crystal & symmetry & functional & remark & result \\
\hline
SrNb$_4$VO$_{12}$ & P1, #1 & Boltzmann equation in r2SCAN+U & without scattering by spins & ratio of maximum to minimum directional lattice thermal conductivity at 300 K from the Boltzmann transport equation with r2SCAN+U 1.56; lattice thermal conductivity along the least conductive direction at 300 K (BTE, r2SCAN+U) 2.60 W/m-K; directionally averaged κ$_L$ at 300 K (BTE, r2SCAN+U) 3.43 W/m-K \\
Mn2GeO4 & Fd-3m & Boltzmann equation in r2SCAN+U & without scattering by spins & ratio of maximum to minimum directional lattice thermal conductivity at 300 K from the Boltzmann transport equation with r2SCAN+U 1.00; lattice thermal conductivity along the least conductive direction at 300 K (BTE, r2SCAN+U) 10.80 W/m-K; isotropically averaged lattice contribution to the thermal conductivity at 300 K (DFT+U, r2SCAN functional) 10.8 W/m-K \\
O3-sodium chromium oxide & - & Boltzmann equation in r2SCAN+U & without scattering by spins & ratio of maximum to minimum directional lattice thermal conductivity at 300 K from the Boltzmann transport equation with r2SCAN+U 2.86; smallest principal value of the r2SCAN+U lattice thermal conductivity tensor at 300 K 11 W/m-K; directionally averaged κ$_L$ at 300 K (BTE, r2SCAN+U) 24.66 W/m-K \\
ZnMnSn2O6 & R3 & Boltzmann equation in r2SCAN+U & without scattering by spins & ratio of maximum to minimum directional lattice thermal conductivity at 300 K from the Boltzmann transport equation with r2SCAN+U 1.35; lattice thermal conductivity along the least conductive direction at 300 K (BTE, r2SCAN+U) 4.98 W/m-K; isotropically averaged lattice contribution to the thermal conductivity at 300 K (DFT+U, r2SCAN functional) 6.13 W/m-K \\
Mg$_3$NiO$_4$ & Pm$\bar{3}$m, #221 & Boltzmann equation in r2SCAN+U & without scattering by spins & ratio of maximum to minimum directional lattice thermal conductivity at 300 K from the Boltzmann transport equation with r2SCAN+U 1.00; lattice thermal conductivity along the least conductive direction at 300 K (BTE, r2SCAN+U) 38.11 W/m-K; directionally averaged κ$_L$ at 300 K (BTE, r2SCAN+U) 38.11 W/m-K; orientationally averaged lattice contribution to the thermal conductivity for a crystallite size of 20 nm at 300 K (DFT+U, r2SCAN functional) 9.97 W/m-K \\
La$_5$Mo$_2$O$_{12}$ & C2, #5 & Boltzmann equation in r2SCAN+U & without scattering by spins & ratio of maximum to minimum directional lattice thermal conductivity at 300 K from the Boltzmann transport equation with r2SCAN+U 1.30; lattice thermal conductivity along the least conductive direction at 300 K (BTE, r2SCAN+U) 3.75 W/m-K; directionally averaged κ$_L$ at 300 K (BTE, r2SCAN+U) 4.23 W/m-K; orientationally averaged lattice contribution to the thermal conductivity for a crystallite size of 50 nm at 300 K (DFT+U, r2SCAN functional) 2.4 W/m-K \\
Ag$_2$CuFeO$_4$ & P2/m, #10 & Boltzmann equation in r2SCAN+U & without scattering by spins & ratio of maximum to minimum directional lattice thermal conductivity at 300 K from the Boltzmann transport equation with r2SCAN+U 1.78; lattice thermal conductivity along the least conductive direction at 300 K (BTE, r2SCAN+U) 17.19 W/m-K; directionally averaged κ$_L$ at 300 K (BTE, r2SCAN+U) 21.67 W/m-K; orientationally averaged lattice contribution to the thermal conductivity for a crystallite size of 20 nm at 300 K (DFT+U, r2SCAN functional) 7.27 W/m-K \\
CaVO$_2$ & R$\bar{3}$m, #166 & Boltzmann equation in r2SCAN+U & without scattering by spins & ratio of maximum to minimum directional lattice thermal conductivity at 300 K from the Boltzmann transport equation with r2SCAN+U 1.23; smallest principal value of the r2SCAN+U lattice thermal conductivity tensor at 300 K 27 W/m-K; directionally averaged κ$_L$ at 300 K (BTE, r2SCAN+U) 31.05 W/m-K \\